r2SCAN predicts that Pt at the Σ5 (210)[001] symmetric tilt grain boundary in fcc Ir (substituting on the most compressed Ir site, one solute atom per 0.83 nm²) (remark: this method missed its lab check) has a solute segregation energy, referenced to a substitutional site in bulk Ir (negative values favour segregation) of -0.06 eV.